DFT results

formula	symmetry	system	method	remark	result
bilayer of PtSSe (S-Pt-Se from the bottom) on H-MoTe2 in AbA BcA stacking	-	sites lettered from the bottom, anions in capitals, strained to a common lattice	HSE06-D3(BJ) on r2SCAN+rVV10 geometries	not checked against measurements	electrostatic potential difference (vacuum above minus vacuum below) 401.3 mV
amorphous Al2O3 with 7.2 F per nm²	-	etch step *AlF + HCl(g) → *AlF-Cl + H (on 1 O) (HCl splitting its H-Cl bond), at a site with one Al that starts bonded to F at 1.78, O at 1.80, O at 1.88, O at 1.88 and O at 1.88 Å, 1.11 nm² cell	RPBE//r2SCAN+rVV10	not checked against measurements; a surface atom is also pulled from its site; one patch of a glass that a learned potential made; one site of one small amorphous model; the surface is metastable, as it has a lower form	reaction energy ΔE_r (product relative to isolated reactants) -0.97 eV
t-BaTiO3(001) (space group P4mm) between Ir-terminated IrAl(001) electrodes in short circuit	-	17 cation planes thick, ending in BaO, CsCl-type IrAl strained to fit the film, abrupt single-domain model	RPBE on r2SCAN+rVV10 geometries	the same calculation in HSE06 missed its lab check; the electrode is strained by up to 6.2%; carriers spilled into the film in r2SCAN+rVV10, so barriers and fields reflect a pinned band edge, not the interface	E_C − E_F at the interface that the polarisation points away from -0.31 eV; electron Schottky barrier height with polarization pointing toward the interface 0.57 eV; hole Schottky barrier height with polarization pointing away from the interface 2.24 eV; hole barrier Φ_h at the interface with positive bound polarization charge 1.35 eV
EtOH adsorbed on bare Ge(100), with buckled dimers (p(2×2))	-	coverage 0.78 per nm², intact	r2SCAN+rVV10	-	net QTAIM charge of the adsorbate 0.05 e; adsorption-induced vacuum level shift -0.61 eV
a-InGaZnO (In:Ga:Zn = 2:3:1)	-	O atom (bonded to 2 Ga and 1 Zn; 2.83 Å from the defect) at interstitial H (charge +1; as a hydroxyl; nearest metals Ga at 2.4 Å, Ga at 2.5 Å, Ga at 2.8 Å, Ga at 2.8 Å and In at 3.2 Å)	DFT (r2SCAN)	not checked against measurements; a learned potential made the glass; without the cell's charged background, about 0.2 eV higher per unit of positive charge; with the core hole its sign may differ	O 1s binding energy shift without final-state effects, relative to the O average in the defect-free film 0.26 eV; initial-state oxygen 1s core-electron binding energy minus that of the same atom without the defect 0.18 eV
bare ruthenium(0001)	-	reaction HfCp(NMe2)3 → Hf(C5H5)(NMe2)2* + NMe2* (HfCp(NMe2)3 = (cyclopentadienyl)tris(dimethylamido)hafnium) at a full inhibitor layer of C6H6 (bound by C6H6 → C6H6*; 2.5 per nm²), 1.57 nm² cell, gas at 10 Pa	transition-state theory on rev-vdW-DF2//r2SCAN+rVV10	not checked against measurements; includes a rearrangement of the surface; the inhibitors move aside, over an unknown barrier; the product can fall back, so it assumes a further step that takes 1 s; with estimated vibrations	log10 of the site-normalized net reaction rate in s⁻¹ at 150 °C, with competing channels neglected -39.5; log10 of the site-normalized net reaction rate in s⁻¹ at 250 °C, with competing channels neglected -35.9; log10 of the site-normalized net reaction rate in s⁻¹ at 350 °C, with competing channels neglected -33.4
polar tetragonal (P4mm) PbTiO3(001) slab between the (001) faces of two short-circuited palladium electrodes	-	17 cation planes thick, ending in PbO, fcc Pd strained to fit the film, abrupt single-domain model, planes counted from the interface that the polarization points away from	r2SCAN+rVV10	not checked against measurements	polar cation–anion offset (out of plane, cation plane no. 1) 0.43 Å; polar cation–anion offset (out of plane, cation plane no. 2) 0.27 Å; polar cation–anion offset (out of plane, cation plane no. 3) 0.40 Å; polar cation–anion offset (out of plane, cation plane no. 4) 0.30 Å; polar cation–anion offset (out of plane, cation plane no. 5) 0.40 Å; polar cation–anion offset (out of plane, cation plane no. 6) 0.30 Å
interstitial hydrogen near the interface between amorphous Al2O3 and the underlying amorphous InGaZnO4	-	5.2 Å into the amorphous Al2O3 from interface 2, bonded to 1 O at charge +1, bonded to 1 Al at charge -1	TASK	one site in one model; a metastable level in HSE06; the same calculation in HSE06 missed its lab check	E(0/-1) − E_V, with E_V of amorphous InGaZnO4 1.03 eV
amorphous InGaZnO4	-	Ga atom (bonded to 5 O; 3.99 Å from the defect) at an O vacancy holding two H (charge 0; as two H on metals; the missing O was bonded to 1 Ga and 3 Zn; nearest metals Zn at 1.7 Å, Zn at 1.9 Å, Zn at 2.5 Å, Ga at 3.1 Å and In at 3.4 Å)	LAK on r2SCAN geometries	such values missed their lab check; a learned potential made the glass	gallium-71 quadrupolar coupling C_Q 11.3 MHz
asymmetric 41.0° grain boundary (1 -11 7)/(3 -3 1) (Σ57) in fcc Cu	-	-	DFT (r2SCAN)	not checked against measurements; a lower structure may exist	grain boundary energy 0.98 J m-2
SiBr2I on Si-terminated tetragonal WSi2(112)	-	-	rev-vdW-DF2	this method missed its lab check	E_form using HBr, SiH4, HI and H2 gases as references -3.61 eV
SiO2 on Si(001) (model 4)	-	O atom (bonded to 2 Si at 1.57 to 1.81 Å with an angle of 153°; 0.0 Å from the defect's centre; 3.1 Å into the amorphous SiO2 from the interface) at an O dangling bond (backed by one Si) (charge -1; 3.1 Å into the amorphous SiO2 from the interface) in a stack	HSE06 ΔSCF	atoms' shifts narrowly missed their lab check; one small model of the interface	ΔE_B(O 1s) referenced to the average line position inside the a-SiO2 layer without the defect -2.52 eV
Li and Ta co-doped wurtzite AlN (8.33% and 8.33% of cation sites, respectively)	-	stress-free, one quasi-random Al40Li4Ta4N48 cell	DFT (PBEsol)	-	v_L along c at constant D 8.04 km/s
ScNi2Si2	I4/mmm	(110) top surface, current along [1-10], single crystal with fully diffuse surfaces	r2SCAN + a Boltzmann size-effect model	not checked against measurements; its bulk resistivity comes from a calculation that missed its lab check	film resistivity ρ at t = 5 nm, T = 295 K 29.6 μΩ-cm; film resistivity ρ at t = 10 nm, T = 295 K 25.2 μΩ-cm; film resistivity ρ at t = 20 nm, T = 295 K 22.9 μΩ-cm
Nb	Im-3m	C interstitial, most stable site, C next to 6 Nb, C taken from CH4 with release of H2	PBEsol on rescaled r2SCAN geometries	the same calculation in r2SCAN missed its lab check on heats of solution	E_sol (no ZPE) 0.46 eV; E_sol incl. r2SCAN ZPE -0.08 eV
gas-phase reaction TiF4 + SiH4 → TiHF3 + SiH3F	-	-	transition-state theory on ωB97M(2)//PBE0-D3(BJ)	not checked against measurements	log10 of the rate per molecule in s⁻¹ at a co-reactant partial pressure of 100 Pa and 200 °C -8.8; log10 of the rate per molecule in s⁻¹ at a co-reactant partial pressure of 100 Pa and 300 °C -6.6; log10 of the rate per molecule in s⁻¹ at a co-reactant partial pressure of 100 Pa and 400 °C -5.1
amorphous In-Zn mixed oxide with a molar In-to-Zn ratio of 1:2	-	Zn atom (bonded to 3 O; 3.36 Å from the defect) at an O vacancy holding one H (charge +1; as H on metal; the missing O was bonded to 1 In and 3 Zn; nearest metals Zn at 1.6 Å, Zn at 2.3 Å, In at 2.3 Å, Zn at 2.9 Å and Zn at 3.6 Å)	DFT (r2SCAN)	not checked against measurements; a learned potential made the glass; includes a lasting rearrangement of the glass; without the cell's charged background, about 0.2 eV higher per unit of positive charge; with the core hole its sign may differ	Zn 1s binding energy shift without final-state effects, relative to the Zn average in the defect-free film 0.73 eV; initial-state zinc 1s core-electron binding energy minus that of the same atom without the defect -0.04 eV
CuAu-ordered GaAlAs2	P-4m2	P on Al's site, an ordered alloy	DD-RSH-CAM	-	minimum P–As interatomic distance in charge state +2 2.36 Å; off-center distance of the P dopant, charge state +2 0.01 Å; minimum P–As interatomic distance in charge state 0 2.34 Å; off-center distance of the P dopant, charge state 0 1.35 Å; minimum P–As interatomic distance in charge state -1 2.31 Å; off-center distance of the P dopant, charge state -1 1.37 Å
ordered Hf0.5Zr0.5O2	Pc	Zr vacancy, net spin 0 μB at charge 0 and 1 μB at charge -1	hybrid DFT (HSE06)	the same atoms are lower as another defect	(0/-) defect level above the top of the valence band 1.55 eV; (0/-) defect level below the bottom of the conduction band 4.07 eV
the reaction SiIOC(CH3)(CHC(CH3)(O))* → SiOC(CH3)(CHC(CH3)(O))* + I* on Co/Si-terminated CoSi(100)	-	-	RPBE//rev-vdW-DF2	not checked against measurements; close to its periodic image, so may depend on the cell's size	ΔE_rxn (species adsorbed separately) 0.09 eV
InP (F-43m) with Si replacing 3.12% of the In atoms (6.1×10²⁰ cm⁻³)	-	periodic array of neutral dopants, at the undoped r2SCAN+rVV10 lattice, no spin-orbit coupling	TASK on r2SCAN geometries	the same calculation in HSE06 missed its lab check	calculated change in the gap between the host-like VBM and CBM on doping -0.100 eV
AlH2Cl on the γ-TiAl(110) surface terminated by Al	-	-	detailed balance with unit sticking on optB88-vdW//rev-vdW-DF2	the same calculation in rev-vdW-DF2 missed its lab check on binding energies; a bond is so stretched that an adsorbate may be little more than its pieces	log10(k_des/s⁻¹) at 200 °C -3.9; log10(k_des/s⁻¹) at 300 °C -0.3; log10(k_des/s⁻¹) at 400 °C 2.2
Cs	Im-3m	r2SCAN structure	hybrid DFT (HSE06)	-	v_F (Fermi-surface average) 6.84 ×10⁵ m/s
NH2* -> NH* + H* on RhSi(011) with the MnP structure, Si-terminated, in the b < a < c setting	-	-	harmonic transition-state theory on rev-vdW-DF2	this method missed its lab check on barriers	log10(k_f/s⁻¹) at 200 °C -5.0; log10(k_f/s⁻¹) at 300 °C -2.0; log10(k_f/s⁻¹) at 400 °C 0.1; common logarithm of the rate constant of the back reaction in s⁻¹ per site, at 300 °C and unit coverages 9.0